DFT results

one-shot HSE06 on r2SCAN+rVV10 orbitals and geometries predicts that a polar o-phase (Pca21) ZrO$_2$ (001) film with 6 layers of metal ions and vacuum on both sides (polar axis c, with 1 × (O replaced by N on the positive face and O replaced by F on the negative face) per 27 Å² cell) (remark: not checked against measurements; the k-mesh can miss a band edge) has an electron affinity (from the bulk band edge, polarization's positive face) of 3.26 eV and an electron affinity (from the bulk band edge, polarization's negative face) of 2.75 eV.

r2SCAN gives an O atom (bonded to 1 Ga and 2 Zn; 3.39 Å from the defect) at an O vacancy holding two H (charge 0; as two H on metals; the missing O was bonded to 3 Ga; nearest metals Ga at 1.6 Å, Ga at 2.2 Å, Ga at 3.1 Å, Zn at 3.2 Å and Ga at 3.3 Å) in amorphous gallium-zinc oxide (2:1 Ga:Zn) (remark: such values missed their lab check; a learned potential made the glass) a quadrupole coupling C_Q of ¹⁷O of 2.86 MHz and a field-gradient asymmetry η of 0.78.

DD-RSH-CAM gives rhodium replacing zinc (Rh$_{Zn}$) in rhombohedral IGZO [R3m] an emission width at 300 K (electron capture at charge +2) of 0.78 eV.

HSE06 + Boltzmann transport with a constant mean free path gives orthorhombic HfWSi [Pnma] (r2SCAN structure, axes b < a < c) (remark: not checked against measurements) a transverse orbital magnetoresistance Δρ/ρ (averaged over three axes, with field times mean free path at 100 T nm) of 3.3 %, a transverse orbital magnetoresistance Δρ/ρ (averaged over three axes, with field times mean free path at 1000 T nm) of 85 %, a longitudinal orbital magnetoresistance Δρ/ρ (averaged over three axes, with field times mean free path at 100 T nm) of 1.4 % and a longitudinal orbital magnetoresistance Δρ/ρ (averaged over three axes, with field times mean free path at 1000 T nm) of 28 %.

RPBE//r2SCAN+rVV10 predicts that the reaction O(surface) + 2 HF(g) → 2 F(surface) + H2O(g) on SnO$_2$(110) (rutile, fluorinated, 4.7 terminal + 4.7 bridging F per nm²) after 1:2 replacement of O by F at 3.1 O sites per nm² (1.29 nm² cell) (remark: not checked against measurements; a rebuilt layer, which a real surface needn't reach; sensitive to the slab's thickness) has a mean reaction energy (from zero up to this coverage) of -0.29 eV and a mean reaction energy (from 2.3 per nm² up to this coverage) of -0.41 eV.

PBEsol ΔSCF on r2SCAN+rVV10 geometries gives an N atom (bonded to N and O, and to Si of the surface) of intact adsorbed N2O on bare NiSi(010), in the setting Pnma, whose b is the shortest axis (coverage 0.89 per nm²) (remark: its lab check passed, but had no case like this; the thin slab distorts; the surface is metastable, as it has a lower form; at best metastable, as a reacted form is lower; a bond of the surface opens) a core-level N 1s binding energy (from the Fermi level, calibrated to one measured line) of 399.74 eV.

r2SCAN gives tetragonal Hf$_2$Ni$_2$Sn [P4/mbm] (r2SCAN structure) a mean Fermi velocity of 5.30 ×10⁵ m/s.

ωB97M-V without VV10//ωB97X-D3(BJ) gives gaseous BOI (name: iodooxoboron) (remark: not checked against measurements) a mean static electronic polarizability of 7.07 Å³.

r2SCAN+rVV10 predicts that one HF molecule in hydrogenated a-C containing 36 atom % H (C$_{96}$H$_{54}$ supercell) (at one cell's lowest site, centred 2.75 Å from the nearest atom of the undisturbed glass, closest contact H to C 2.04 Å, at rest) (remark: the glass is a bond-switching model) has a harmonic wavenumber of the guest with the glass held still (highest mode) of 3500 cm-1, a harmonic wavenumber of the guest with the glass held still (2nd highest mode) of 630 cm-1, a harmonic wavenumber of the guest with the glass held still (3rd highest mode) of 470 cm-1, a harmonic wavenumber of the guest with the glass held still (4th highest mode) of 140 cm-1, a harmonic wavenumber of the guest with the glass held still (5th highest mode) of 80 cm-1 and a harmonic wavenumber of the guest with the glass held still (6th highest mode) of 50 cm-1.

B2GP-PLYP-D3(BJ)//ωB97X-D3(BJ) gives gaseous CuCp (name: (cyclopentadienyl)copper) (remark: not checked against measurements) a vertical ionization energy of 7.71 eV, an adiabatic ionization energy of 7.60 eV and a vertical electron affinity of 0.66 eV.

r2SCAN predicts that C on O's site near the interface of amorphous Al2O3 on amorphous InGaZnO4 (1.2 Å into the amorphous InGaZnO4 from interface 1) (remark: one site in one model; one charge is only metastable; includes a wider rearrangement of the stack; its depth differs with its charge; the same calculation in HSE06 missed its lab check) has a transition level above valence band of amorphous InGaZnO4 (0/-1) of 3.23 eV.

HSE06 on r2SCAN geometries gives borosilicate glass (4 B : 15 Si) with a single Mo interstitial (charge +1, Fermi level at mid-gap, mean over cells' lowest sites) (remark: not checked against measurements; the glass is a bond-switching model) a solution energy (against a free Mo atom) of -1.38 eV.